## K2TlNbO4 in #42
DFT (r2SCAN) results
effective electron mass in the c direction: 1.6 m_e
b-axis electron effective mass: 2.4 m_e
electron effective mass along the a axis: 4.1 m_e

## PbV2O6 in #12
r2SCAN+rVV10 results
b-axis electron effective mass: 4.0 m_e
effective mass of electrons at an angle of 2° to the normal of the (100) plane: 20 m_e
electron effective mass along a direction 2° from [001]: 30 m_e

## BaB2Se4 in I4/m
DFT (r2SCAN) results
conduction-band effective mass parallel to the ab plane: 1.3 m_e
effective electron mass in the c direction: 0.98 m_e

## ZnIn2Se2S2 in P1
r2SCAN+rVV10 results
conduction-band effective mass at 9° from [01−1]: 0.17 m_e
electron mass 11° off the a-axis: 0.18 m_e
conduction-band effective mass at 22° from [111]: 0.22 m_e

## C18H12N4 in #2
r2SCAN+rVV10 results
conduction-band effective mass at 16° from [1−1−1]: 0.83 m_e
conduction-band effective mass at 7° from [110]: 6.4 m_e
conduction-band effective mass at 18° from [101]: 13 m_e

## C6H20N6O8Pt in #2
r2SCAN+rVV10 results
electron mass 7° off the a-axis: 4.5 m_e
effective electron mass at 8° to the b* axis: 18 m_e
effective mass of electrons at an angle of 11° to the normal of the ab plane: 32 m_e

## C12H8O14Sr2 in #2
r2SCAN+rVV10 results
conduction-band effective mass at 3° from [101]: 2.6 m_e
conduction-band effective mass at 13° from [1−1−1]: 43 m_e

## V4O3F5 in #8
r2SCAN+U results
effective mass of electrons at an angle of 4° to the normal of the (100) plane: 0.80 m_e
electron effective mass along a direction 4° from [001]: 4.4 m_e
b-axis electron effective mass: 8.2 m_e

## LiAcBe2H8 in #147
DFT (r2SCAN) results
conduction-band effective mass parallel to the ab plane: 1.0 m_e
effective electron mass in the c direction: 2.3 m_e

## K2ThI2Br4 in #139
r2SCAN+rVV10 results
conduction-band effective mass parallel to the ab plane: 7.5 m_e
effective electron mass in the c direction: 7.0 m_e

## NaCaOF in P4/mmm
DFT (r2SCAN) results
conduction-band effective mass parallel to the ab plane: 0.55 m_e
effective electron mass in the c direction: 0.40 m_e

## C10H12MnO4P in #2
r2SCAN+rVV10 results
effective mass of electrons at an angle of 17° to the normal of the (100) plane: 8.6 m_e
conduction-band effective mass at 10° from [1−1−1]: 18 m_e
conduction-band effective mass at 3° from [01−1]: 25 m_e

## Ra2VCl6 in #14
r2SCAN+U+rVV10 results
conduction-band effective mass at 10° from [10−1]: 0.64 m_e
electron mass transverse to that direction: 0.62 m_e

## PbCrF4 in #140
r2SCAN+U results
conduction-band effective mass parallel to the ab plane: 0.67 m_e
effective electron mass in the c direction: 0.57 m_e

## GaCrRuO6 in #102
r2SCAN+U results
conduction-band effective mass parallel to the ab plane: 3.5 m_e
effective electron mass in the c direction: 3.9 m_e

## NaNbOCl4 in #5
r2SCAN+rVV10 results
electron effective mass along a direction 3° from [001]: 0.72 m_e
b-axis electron effective mass: 11 m_e
effective mass of electrons at an angle of 3° to the normal of the (100) plane: 26 m_e

## Hf3N4 in #62
DFT (r2SCAN) results
b-axis electron effective mass: 0.34 m_e
effective electron mass in the c direction: 0.98 m_e
electron effective mass along the a axis: 1.7 m_e

## Nb2CoIrSn2 in #6
DFT (r2SCAN) results
electron effective mass along a direction 5° from [001]: 0.32 m_e
electron mass transverse to that direction: 0.30 m_e

## CaScInCl6 in #163
r2SCAN+rVV10 results
conduction-band effective mass parallel to the ab plane: 3.7 m_e
effective electron mass in the c direction: 2.4 m_e

## Ba2CaNi3F12 in #166
r2SCAN+U results
conduction-band effective mass parallel to the ab plane: 4.2 m_e

## Ag2PdO2 in #71
DFT (r2SCAN) results
b-axis electron effective mass: 0.47 m_e
electron effective mass along the a axis: 0.54 m_e
effective electron mass in the c direction: 0.79 m_e

## BaAl4Te7 in #31
r2SCAN+rVV10 results
electron effective mass along the a axis: 0.17 m_e
effective electron mass in the c direction: 0.92 m_e
b-axis electron effective mass: 2.0 m_e

## Li10Mg4O9 in P42/nmc
DFT (r2SCAN) results
conduction-band effective mass parallel to the ab plane: 0.63 m_e
effective electron mass in the c direction: 0.53 m_e

## VI2Br in #12
r2SCAN+U+rVV10 results
b-axis electron effective mass: 1.6 m_e
conduction-band effective mass at 3° from [101]: 3.1 m_e
conduction-band effective mass at 2° from [10−1]: 12 m_e

## Sr2CaP2 in #72
r2SCAN+rVV10 results
b-axis electron effective mass: 0.36 m_e
electron effective mass along the a axis: 0.77 m_e
effective electron mass in the c direction: 0.79 m_e

## C14H19N in P-1
r2SCAN+rVV10 results
electron effective mass along the a axis: 2.0 m_e
effective electron mass at 17° to the b* axis: 22 m_e
electron effective mass along a direction 19° from [001]: 34 m_e

## LaZnFeSnO6 in #7
r2SCAN+U results
effective mass of electrons at an angle of 18° to the normal of the (100) plane: 32 m_e

## BiPSe4 in #15
r2SCAN+rVV10 results
conduction-band effective mass at 9° from [10−1]: 0.22 m_e
conduction-band effective mass at 9° from [101]: 0.99 m_e
b-axis electron effective mass: 2.2 m_e

## Ca3Si2O7 in Ima2
DFT (r2SCAN) results
effective electron mass in the c direction: 0.51 m_e
electron effective mass along the a axis: 0.53 m_e
b-axis electron effective mass: 0.56 m_e

## KBr2F8 in C2/m
r2SCAN+rVV10 results
electron effective mass along a direction 2° from [001]: 2.0 m_e
effective mass of electrons at an angle of 2° to the normal of the (100) plane: 36 m_e
b-axis electron effective mass: 38 m_e

## K3Rh2Cl9 in P63/mmc
r2SCAN+rVV10 results
conduction-band effective mass parallel to the ab plane: 1.6 m_e
effective electron mass in the c direction: 1.2 m_e

## BaPtH6 in #166
DFT (r2SCAN) results
conduction-band effective mass parallel to the ab plane: 0.45 m_e
effective electron mass in the c direction: 0.50 m_e